First-principles data

* cubic Mn3Ge (311) surface (Pm-3m), 6.5 Å slab: DFT (r2SCAN) (remark: doubtful) E_vac − EF 3.90 eV
* tetragonal Ta2Cr (I4/mmm): HISS calculated bandgap 0.00 eV
* trigonal NaIrS2 (P-3m1), neutral sodium vacancy, relative to the pure elements, supercell of 36 atoms: PET-OMat-S (machine-learned potential) formation enthalpy 1.39 eV
* GeSb4STe6 (P-3m1), Pb substituting for Sb (next to 6 Te), 1 in 12: hybrid DFT (HSE06) calculated largest gap near EF 0.291 eV, calculated HOMO-LUMO gap 0.000 eV
* orthorhombic Sr2Pd4CuGe3 (C222), gold-on-palladium substitution (site 2 of 3), 1 of 12 replaced: HSE12 average DOS within approximately ±0.4 eV of the Fermi level 0.346 states/eV per atom
* Ga, (010) film, about 12 Å thick, with Al for the outermost Ga: vdW-DF-cx E_vac − EF 4.14 eV
* rhombohedral Au2Sn3 (10-10) surface (R-3c), 8.4 Å slab: hybrid DFT (HSE06) E_vac − EF 4.20 eV
* orthorhombic Zn2TaN3 (100) surface (Cmc2_1), 14.6 Å slab: HISS (remark: doubtful: it includes the strain energy of another functional's geometry) surface formation energy 1.07 J/m2
* BaNiO2 (P3121): DFT (PBEsol) bulk modulus K 98 GPa
* tetragonal Ti5Sb3 (I4/mcm): DFT (PBEsol) lowest optical phonon frequency at Γ (imaginary shown as negative) -34.71 cm^-1
* monoclinic Sr2IrCdIn (Cm): MACE-MPA-0 (machine-learned potential) GH 15.95 GPa, Young's modulus (Voigt–Reuss–Hill average) 41.72 GPa, maximum phonon frequency at Γ (simulation cell) 144.2 cm^-1, energy relative to the composition-weighted average of Sr2IrCd2 and Sr2IrIn2 in their C2/m forms 0.537 meV/atom, Poisson's ratio (Hill) 0.308, polycrystalline longitudinal sound velocity 2.921 km s⁻¹
* Hf3Rh2CuGaAl2 (Amm2), (010) surface, 6.2 Å film: hybrid DFT (HSE06) (remark: doubtful) average DOS within approximately ±0.2 eV of the Fermi level 0.644 states/eV per atom
* CaFe2SiP, (100)-oriented film, thickness ≈ 8 Å: DFT (PBEsol) average DOS within approximately ±0.2 eV of the Fermi level 0.785 states/eV per atom, spin polarization near the Fermi level -34.52 %, largest on-site spin moment 1.606 μ_B
* Au5Ag6Ga, (001)-oriented film, t_film ≈ 12 Å, surface ∥ parent {110}_tet, Cd replacing the outermost Ag: WC E_vac − EF 4.04 eV
* LiLuC2O6 (R-3), Ba substituting for Lu, 1 in 4: TASK net μ_spin per cell 0.997 μ_B, largest on-site spin moment 0.057 μ_B
* tetragonal RuRh4Pt4 (I4/mmm): PET-OMat-S (machine-learned potential) lowest optical phonon frequency at Γ (imaginary shown as negative) 97.27 cm^-1